r²SCAN+rVV10 run on Na3BiCl6 in C2 finished: hole effective mass m_h* at 4° to the [101] axis = 2.5 m_e, hole mass along the b-axis = 6.9 m_e, hole effective mass m_h* at 6° to the [10−1] axis = 10 m_e